(201) boundary between twin-related grains of MnP-type NiSi / r2SCAN + Landauer transport (remark: this method missed its lab check on pure metals' clean boundaries) / specific resistance 1.23 fΩ m² / mean electron reflection probability 44.4 % / Landauer conductance per area 0.3612 ×10¹⁵ S/m²
thermal ALD of Rh on Rh(211) from Rh(CH2CHCH2)3, then H2O, doses: 10 Pa for 2 s then 100 Pa for 10 s, with 5 s purges / a mean-field microkinetic model on r2SCAN+rVV10//rev-vdW-DF2 (worse than guessing on published processes) (remark: this model missed its lab check; every site acts as a step edge in the model; the precursor already loosens a ligand as it lands; the model has no sink for the precursor's carbon, so any that stays limits growth; no sign that the precursor is stable; the slab's lower magnetic state isn't used) / highest temperature of the ALD window (scanned from 50 to 400 °C) 400 °C
TiN (100), bare, reaction Ru(chd)(CO)3 → C9H7O3Ru* + H* (by C-H scission, on the surface's metal atoms; Ru(chd)(CO)3 = tricarbonyl(1,3-cyclohexadiene)ruthenium), 1.16 nm² slab cell, gas phase at 10 Pa / transition-state theory on rev-vdW-DF2//r2SCAN+rVV10 (remark: this method missed its lab check on sticking probabilities; a higher saddle may lie on the way; assumes that the H is carried off) / log10 of the net rate per site in s⁻¹, ignoring competing reactions (150 °C) -2.3 / log10 of the net rate per site in s⁻¹, ignoring competing reactions (250 °C) -2.2 / log10 of the net rate per site in s⁻¹, ignoring competing reactions (350 °C) -2.1 / log10 of the net rate per site in s⁻¹, ignoring competing reactions (450 °C) -2.0
SrAu2Al2 (P4/nmm), r2SCAN structure / r2SCAN+SOC / mean Fermi velocity 6.43 ×10⁵ m/s
silicon, Se_Si defect, defect charge +2, carrier-phonon scattering not included / PBEsol (partly with r2SCAN force constants) + T-matrix and Boltzmann transport (remark: the same calculation in r2SCAN missed its lab check on dopants that give free carriers; from a small supercell, whose images affect the defect strongly) / lattice thermal conductivity at 300 K (1e17 defects/cm³) 131 W/(m K) / lattice thermal conductivity at 300 K (1e18 defects/cm³) 129 W/(m K) / lattice thermal conductivity at 300 K (1e19 defects/cm³) 115 W/(m K) / lattice thermal conductivity at 300 K (1e20 defects/cm³) 75.3 W/(m K) / lattice thermal conductivity at 300 K (1e21 defects/cm³) 31.8 W/(m K)
isolated neutral Rh–Xe diatomic system, lowest-energy spin-unrestricted solution found / scalar-relativistic r2SCAN / expectation value of S² (2.4 Å apart) 0.76 / expectation value of S² (2.6 Å apart) 0.78
tetragonal dititanium nitride (P42/mnm), vacancy-assisted Cu migration, Ti-site substitutional–vacancy pair, vacancy also on the Ti site / PBEsol on r2SCAN geometries (remark: not checked against measurements) / solute-vacancy binding energy (positive if they attract) 0.42 eV
O at the asymmetric 61.9° grain boundary (1 -5 5)/(-7 -1 1) (Σ17) in bcc Mo, lowest-energy configuration from the search, coverage 2.82 nm⁻² / LAK + Landauer transport (remark: the same calculation in r2SCAN missed its lab check on pure metals' clean boundaries; the solute changed the boundary's structure; a lower structure may exist) / specific resistance added to the clean boundary's 0.199 fΩ m² / specific resistance 1.22 fΩ m² / mean electron reflection probability (incident from the (1 -5 5) grain) 57.5 % / mean electron reflection probability (incident from the (-7 -1 1) grain) 60.0 % / Landauer conductance per area 0.4801 ×10¹⁵ S/m²